Computed values

Within r2SCAN, NaAg<sub>3</sub>ZrSe<sub>4</sub> (space group P-43m) is found to have a calculated bandgap of 1.58 eV.